{"formula": "Rb₂Sc₂P₂S", "sg": "I4/mmm, no. 139", "xc": "r2SCAN", "mass density [g/cc]": 3.007, "⟨dNN⟩ [angstrom]": 2.770, "unit-cell parameter a [angstrom]": 4.782, "length of lattice vector c [angstrom]": 17.13, "⟨d⟩ from the P site to its 4 NNs [angstrom]": 2.912}
{"formula": "Sc₈Pt₄Cu₂ZnCd", "sg": "P2/m, no. 10", "case": "-2.4% (001) biaxial strain", "xc": "PBEsol", "electronic DOS in a window of about ±0.4 eV centered on the Fermi energy [states/eV per atom]": 0.659, "E_strain [meV per atom]": 12.09, "average in-plane stress (tensile positive) [GPa]": -4.728}